Computed values

Task: estimate the HSE06-D3(BJ)//r²SCAN+rVV10 result for ethanol adsorbed on amorphous SiO2 with 4.1 OH per 100 Å² of surface (1.45 nm² cell) (remark: not checked against measurements; one patch of a glass that a learned potential made; the slab has a lower form).
Answer: molecular adsorption energy (negative if bound) -1.01 eV